{"formula": "PdNi3GeSi3", "sg": "Pm", "case": "P = 12 GPa", "xc": "DFT-PBE", "longest Pd–neighbour distance in the first coordination sphere [angstrom]": 2.753, "relative volume variation [%]": -6.509}
{"formula": "PdNiGe2", "sg": "Pmn2_1", "case": "(001)-plane biaxial strain: +3.6%", "xc": "DFT-PBE", "longest Pd–neighbour distance in the first coordination sphere [angstrom]": 3.062, "strain component in the direction normal to (001) [%]": -4.212}
{"formula": "Ti2PdAu", "sg": "Pmm2", "xc": "DFT-PBEsol", "longest Pd–neighbour distance in the first coordination sphere [angstrom]": 2.915}
{"formula": "Pt3PdSi4", "sg": "Pm", "case": "(100)-plane biaxial strain: +1.2%", "xc": "DFT-PBEsol", "longest Pd–neighbour distance in the first coordination sphere [angstrom]": 2.923, "strain component in the direction normal to (100) [%]": -1.084}
{"formula": "Cu2PdSn", "sg": "P2_1/m", "case": "(001)-plane biaxial strain: +0.5%", "xc": "DFT (r2SCAN)", "longest Pd–neighbour distance in the first coordination sphere [angstrom]": 2.891, "strain component in the direction normal to (001) [%]": -0.585}
{"formula": "PtPd2Ni3Si3", "sg": "Pm", "case": "(001)-plane biaxial strain: +1%", "xc": "DFT-PBE", "longest Pd–neighbour distance in the first coordination sphere [angstrom]": 2.981, "strain component in the direction normal to (001) [%]": -1.280}
{"formula": "PtPdSi2", "sg": "Pmn2_1", "case": "-3% uniaxial strain parallel to [100]", "xc": "DFT (r2SCAN)", "longest Pd–neighbour distance in the first coordination sphere [angstrom]": 2.919, "mean strain normal to the load axis [%]": 1.173}
{"formula": "Pd8Ge3Si", "sg": "Pmm2", "case": "P = 8 GPa", "xc": "DFT (r2SCAN)", "longest Pd–neighbour distance in the first coordination sphere [angstrom]": 2.859, "relative volume variation [%]": -4.387}
{"formula": "PdRuFe4", "sg": "Cmme", "xc": "DFT-PBE", "longest Pd–neighbour distance in the first coordination sphere [angstrom]": 3.066}
{"formula": "PdNi3", "sg": "C2/m", "case": "+0.8% uniaxial strain parallel to [001]", "xc": "DFT-PBE", "longest Pd–neighbour distance in the first coordination sphere [angstrom]": 2.717, "mean strain normal to the load axis [%]": -0.301}
{"formula": "Co5Pd3", "sg": "Pm", "case": "(100)-plane biaxial strain: -0.5%", "xc": "DFT-PBEsol", "longest Pd–neighbour distance in the first coordination sphere [angstrom]": 2.780, "strain component in the direction normal to (100) [%]": 0.434}
{"formula": "MnPd", "sg": "C2/m", "case": "P = 6 GPa", "xc": "DFT-PBEsol", "longest Pd–neighbour distance in the first coordination sphere [angstrom]": 2.852, "relative volume variation [%]": -3.635}
{"formula": "IrRhPd2", "sg": "C2/m", "case": "-2% uniaxial strain parallel to [001]", "xc": "DFT-PBEsol", "longest Pd–neighbour distance in the first coordination sphere [angstrom]": 2.738, "mean strain normal to the load axis [%]": 0.645}
{"formula": "Pd3HgCd3Sn", "sg": "Pm", "xc": "DFT-PBE", "remark": "doubtful", "longest Pd–neighbour distance in the first coordination sphere [angstrom]": 3.456}
{"formula": "PdNi3Ge4", "sg": "Pm", "case": "-1.5% uniaxial strain along [001]", "xc": "DFT-PBEsol", "longest Pd–neighbour distance in the first coordination sphere [angstrom]": 2.831, "mean strain normal to the load axis [%]": 0.496}
{"formula": "ZrPdS4", "sg": "P2/m", "case": "+2.4% biaxial strain in the (100) plane", "xc": "rVV10", "longest Pd–neighbour distance in the first coordination sphere [angstrom]": 2.499, "strain component in the direction normal to (100) [%]": -2.659}
{"formula": "Pd2GeSi", "sg": "Pmc2_1", "xc": "DFT-PBEsol", "longest Pd–neighbour distance in the first coordination sphere [angstrom]": 2.922}
{"formula": "La2PdCoSi4", "sg": "Amm2", "xc": "DFT-PBEsol", "longest Pd–neighbour distance in the first coordination sphere [angstrom]": 2.503}
{"formula": "Ce4AuPdCu2", "sg": "Pmmm", "case": "P = 1 GPa", "xc": "DFT-PBE", "longest Pd–neighbour distance in the first coordination sphere [angstrom]": 3.204, "relative volume variation [%]": -1.587}
{"formula": "PdZnAl6", "sg": "Pmmm", "case": "-2% uniaxial strain parallel to [100]", "xc": "DFT-PBEsol", "longest Pd–neighbour distance in the first coordination sphere [angstrom]": 2.820, "mean strain normal to the load axis [%]": 0.766}
{"formula": "Pd2GeIn", "sg": "C222", "case": "P = 7.5 GPa", "xc": "DFT (r2SCAN)", "longest Pd–neighbour distance in the first coordination sphere [angstrom]": 2.934, "relative volume variation [%]": -5.898}
{"formula": "MnFe2Pd3Ni6", "sg": "Pm", "case": "-0.75% uniaxial strain parallel to [001]", "xc": "DFT-PBEsol", "longest Pd–neighbour distance in the first coordination sphere [angstrom]": 2.667, "mean strain normal to the load axis [%]": 0.253}
{"formula": "Pd5Al3", "sg": "Pbam", "case": "-3% biaxial strain in the (010) plane", "xc": "DFT-PBEsol", "longest Pd–neighbour distance in the first coordination sphere [angstrom]": 3.061, "strain component in the direction normal to (010) [%]": 3.053}